First-principles data

compound	system	method	remark	result
a-HfO2 (6.7 OH/nm²)	inhibitor layer of 1-octanethiol (bound by OctSH + OH* → C8H17S* + H2O), A = 1.19 nm² per cell	HSE06-D3(BJ)//r²SCAN+rVV10	r2SCAN+rVV10 missed its lab check on layers' densities and losses; one patch of a glass that a learned potential made	reaction energy per added molecule (from 0 to 0.8 per nm²) -0.98 eV
clean TiN(100)	reaction C4H10N* + H2 → BuNH2 + H* at a full inhibitor layer of butylamine (bound by BuNH2 → C4H10N* + ½ H2; 5.6 per nm²), A = 1.78 nm² per cell	RPBE//r²SCAN+rVV10	r2SCAN+rVV10 missed its lab check on layers' densities and losses	activation barrier (from the adsorbed state) 0.30 eV; transition-state energy (relative to the separated reactants) 0.53 eV; reaction energy (from the separated reactants to the adsorbed products) -0.05 eV; reaction energy (from the separated reactants to the separated products) -0.35 eV; reaction energy (from the separated reactants to the separated products, with the surface annealed) -0.48 eV; desorption energy of the gaseous product -0.30 eV